Computed values

DFT (r2SCAN) predicts that Co5Pt in P4/mmm has a resistivity–mean free path product along the worst axis of 11.6 ×10⁻¹⁶ Ω m² and a spin polarization P of the electric current of 49 %.
DFT (r2SCAN) predicts that RbK6NaO in P1, triclinic has a resistivity–mean free path product along the worst axis of 38.5 ×10⁻¹⁶ Ω m².
DFT (r2SCAN) gives CrRh2O6 in P-31m, trigonal a resistivity–mean free path product along the worst axis of 38.1 ×10⁻¹⁶ Ω m² and a spin polarization P of the electric current of 100 %.
r2SCAN+U predicts that Ca3LaTi4O12 in Pm, monoclinic has a resistivity–mean free path product along the worst axis of 53.1 ×10⁻¹⁶ Ω m² and a spin polarization P of the electric current of 100 %.
DFT (r2SCAN) gives Y2ScRhGa3Ge2 in Amm2, orthorhombic a resistivity–mean free path product along the worst axis of 38.2 ×10⁻¹⁶ Ω m².
DFT (r2SCAN) predicts that Ru2VIn in P4/mmm has a resistivity–mean free path product along the worst axis of 53.3 ×10⁻¹⁶ Ω m².
DFT (r2SCAN) predicts that CrB-type YbSi in Cmcm has a resistivity–mean free path product along the worst axis of 23.1 ×10⁻¹⁶ Ω m².
DFT (r2SCAN) gives UAu2Si2 in P4/nmm, tetragonal a resistivity–mean free path product along the worst axis of 28.2 ×10⁻¹⁶ Ω m².